MS0 run on La2Sc3Ga2N7 (lanthanum scandium gallium nitride) (I4mm) (remark: doubtful: it includes the strain energy of another functional's geometry) finished: ΔE_f = -1.13 eV atom⁻¹
r2SCAN meta-GGA run on Sr3ZnS4 (strontium zinc sulfide) (P4/mmm) finished: ΔE_f = -1.87 eV atom⁻¹
MACE-MPA-0 (machine-learned potential) run on Au5GaP (gold gallium phosphide) (P4/mmm) finished: ΔE_f = 0.05 eV atom⁻¹
MACE-MPA-0 (machine-learned potential) run on intermetallic Ta3V4 (I4/mmm) finished: ΔE_f = 0.03 eV atom⁻¹
DFT-LDA run on Y2Co5P2 (yttrium cobalt phosphide) (P4/mmm) (remark: doubtful: it includes the strain energy of another functional's geometry) finished: ΔE_f = -0.66 eV atom⁻¹
r2SCAN meta-GGA run on intermetallic Cs2AuBi (Cmcm) finished: ΔE_f = -0.56 eV atom⁻¹
PET-OMat-S (machine-learned potential) run on intermetallic Ca8Zn6CdIn (Cmmm) finished: ΔE_f = -0.29 eV atom⁻¹
GGA-PBEsol run on Hf6AlGaN (hafnium aluminum gallium nitride) (F-43m) finished: ΔE_f = -0.62 eV atom⁻¹
r2SCAN meta-GGA run on PtNi3Ge2Si2 (Pm) finished: ΔE_f = -0.42 eV atom⁻¹
r2SCAN meta-GGA run on intermetallic Pt3CoCu6Al2 (Cm) finished: ΔE_f = -0.35 eV atom⁻¹
HSE06 hybrid DFT run on CaMg2Pt (Cmcm) (remark: doubtful: it includes the strain energy of another functional's geometry) finished: ΔE_f = -0.70 eV atom⁻¹
r2SCAN meta-GGA run on intermetallic YAuAg (I4mm) finished: ΔE_f = -0.67 eV atom⁻¹